{"compound": "PZT 50/50 (010) surface", "space_group": "#38", "system": "12.0 Å slab", "method": "DFT (LDA)", "CBM depth below vacuum [eV]": 3.53}
{"compound": "scandium nitride", "system": "slab cut parallel to the (001) plane, approx. thickness 9 Å, In instead of the outermost Sc", "method": "TPSS", "CBM depth below vacuum [eV]": 3.47}